Task: estimate the HSE06 on r²SCAN geometries result for the monoclinic β polymorph of Ga2O3 (C2/m) with O-site Se doping (site fraction 5.56%, dopant density 3.2×10²¹/cm³) (periodic charge-neutral dopants, site bordering 3 Ga (1 fourfold-coordinated), lattice of the undoped crystal from r2SCAN, no spin-orbit coupling) (remark: not checked against measurements; the valence band edge is ill-defined).
Answer: theoretical mean energy of the third-lowest impurity band in the gap (above the valence band edge) 1.31 eV, theoretical bottom of the third-lowest impurity band in the gap (above the valence band edge) 1.13 eV, theoretical top of the third-lowest impurity band in the gap (above the valence band edge) 1.57 eV, filling of the third-lowest impurity band in the gap 100 %, share on Se of the third-lowest impurity band in the gap 42 % and share on Se's neighbors of the third-lowest impurity band in the gap 9 %